## In4CdAs4S (R3m, No. 160)
r²SCAN+rVV10 results
root-mean-square displacement of Cd along one axis at 298 K: 0.133 Å
root-mean-square displacement of In along one axis at 298 K: 0.119 Å
root-mean-square displacement of As along one axis at 298 K: 0.112 Å
root-mean-square displacement of S along one axis at 298 K: 0.115 Å

## ordered Hf1.5Ti1.5In (Immm, No. 71)
r²SCAN+SOC results
MAE/V: 0.11 MJ/m³
magneto-crystalline anisotropy energy E_MCA: 0.037 meV per magnetic atom

## 1T-Gd2CCl2 (P-3m1, No. 164)
r²SCAN+SOC results
Gd orbital moment for magnetization along the a axis: 0.011 μ_B
orbital moment per Gd atom for M ∥ [0.35 0.70 1]: 0.010 μ_B

## Ba2Pd6AuB (barium palladium gold boride) (R-3m, No. 166), 197Au Mössbauer effect
DFT-r2SCAN results
ΔE_Q(Au): -3.93 mm/s
principal EFG component V_zz at the Au site: -37.1 ×10²¹ V/m²
Au quadrupolar asymmetry parameter η_Q: 0.00

## MoNiP8 (molybdenum nickel phosphide) (P-31c, No. 163)
r²SCAN+SOC results
remark: The undoped crystal's own electrons and holes change the coefficient by 10 μV/K or more up to 10²¹ per cm³ at 300 K, up to 10²¹ at 600 K and up to 10²¹ at 900 K, and the second set's often at heavier doping and lower temperature too. Those values hang on the overlap, and on giving electrons and holes the same relaxation time. r2SCAN can close a real gap
S (undoped, 600 K): 8 μV/K
S (undoped, 900 K): 13 μV/K

## Sb4Se3 (R-3m), electrons
HSE06+SOC results
maximum PF/τ at 300 K: 13 ×10¹⁰ W/(m K² s)
maximum PF/τ at 600 K: 27 ×10¹⁰ W/(m K² s)
maximum PF/τ at 900 K: 34 ×10¹⁰ W/(m K² s)

## CaBiF6 (calcium bismuth fluoride) (R-3, No. 148)
DFT-HSE06 results
max abs(m) in Bi atomic spheres: 0.16 μ_B
max abs(m) in F atomic spheres: 0.12 μ_B

## Sr2IrSi3 (strontium iridium silicide) (Fmmm, No. 69)
DFT-r2SCAN results
luminous transmittance T_lum for a 10 nm thin film: 47 %

## BaBOF3 (P21/c, No. 14), electron transport
HSE06+SOC results
(PF/τ)_max (600 K, abs(S) ≥ 100 μV/K): 11 ×10¹⁰ W/(m K² s)

## LaTiIr2Al (I-4m2)
DFT-r2SCAN results
principal EFG component V_zz at the Ir site: -30.8 ×10²¹ V/m²
Ir quadrupolar asymmetry parameter η_Q: 0.81
magnitude of e²qQ/h at the Ir site: 607 MHz
max. NQR freq. (Ir): 335 MHz

## CaAu2F8 (calcium gold fluoride) (I422, No. 97)
DFT-r2SCAN results
principal EFG component V_zz at the Au site: -24.9 ×10²¹ V/m²
Au quadrupolar asymmetry parameter η_Q: 0.03

## VTe4 (vanadium telluride) (P4/nbm, No. 125)
r²SCAN+SOC results
Te orbital moment for magnetization along the c axis: 0.000 μ_B
V orbital moment for magnetization along the a axis: 0.013 μ_B
Te orbital moment for magnetization along the a axis: 0.010 μ_B

## Pd5AuGa6 intermetallic (Cmmm, No. 65), 197Au Mössbauer effect
DFT-r2SCAN results
ΔE_Q(Au): 0.25 mm/s
principal EFG component V_zz at the Au site: 2.29 ×10²¹ V/m²
Au quadrupolar asymmetry parameter η_Q: 0.39

## V4MoFe intermetallic (P4/mmm, No. 123)
r²SCAN+SOC results
MAE/V: -0.053 MJ/m³
magneto-crystalline anisotropy energy E_MCA: -0.0088 meV per magnetic atom

## SrCoCuGe2 (I-4m2)
r²SCAN+SOC results
MAE/V: 0.16 MJ/m³
magneto-crystalline anisotropy energy E_MCA: 0.090 meV per magnetic atom

## Mg2Ti3O8 (magnesium titanium oxide) (P63mc, No. 186), point defect Ho_Mg, Wyckoff 2b, x = 1/3, y = 2/3, z = 0.39, at the chemical potential limit most favourable to the defect
r²SCAN with HSE06 band edges results
remark: further charges may be stable
formation energy with the Fermi level at midgap: -1.38 eV